DFT results

Within r2SCAN+rVV10, the band of the rock of CH3 bonded to Si (mixed with the antisymmetric Si-C stretch of CH3 bonded to Si; motion of the slab's own bonds; the 3rd highest in wavenumber of 3 such; 2 modes per cell) at the reacting site after the step N-H* + SiMe3(NMe2) → N-SiMe3* + HNMe2 on β-Si3N4(10-10) with 4.5 NH2/nm² and 4.5 NH/nm² (lateral cell size 1.3 nm²) (remark: not checked against measurements; the product may have lower forms; less sure, as it couples to atoms that were held) is found to have an IR intensity per cell with the field normal to the surface of 2.0 km/mol.
Within HSE06 ΔSCF on r2SCAN+rVV10 geometries, an F atom (in CF; bonded to C) of reacted CF2 (split into CF (on O and Zr) and F (on Zr)) on clean (-111)-oriented monoclinic ZrO2 surface (adsorption density 0.75 nm⁻²) (remark: its lab check passed, but had no case like this; other products may be lower) is found to have a F 1s binding energy (referenced to the vacuum level of the adsorbate-free surface, calibrated to one measured line) of 692.02 eV.
gaseous NbF4(OtBu) (name: (tert-butoxo)tetrafluoroniobium) was studied in ωB97M-V//ωB97X-D3(BJ), where its C 2p contribution to the orbital from which the electron is removed in vertical ionisation equals 42 %, its O 2p contribution to the orbital from which the electron is removed in vertical ionisation equals 37 %, its H 1s contribution to the orbital from which the electron is removed in vertical ionisation equals 8 %, its F 2p contribution to the orbital from which the electron is removed in vertical ionisation equals 6 % and its root-mean-square orbital radius r_rms of the electron removed by vertical ionization equals 1.8 angstrom.
A Mg–N defect pair (Mg_Si–N_C) in 4H-SiC (P63mc) (4H polytype, charge -1, on the Si site with 4 C at 1.88 to 1.89 Å and the C site with 4 Si at 1.88 to 1.90 Å, atom: N with 3 Si at 1.82 Å and 1 Mg at 2.09 Å, part of the defect) was studied in HSE06 ΔSCF on r2SCAN geometries (remark: such values missed their lab check), where its N 1s core-level shift with respect to N_C in the +1 charge state equals -1.68 eV.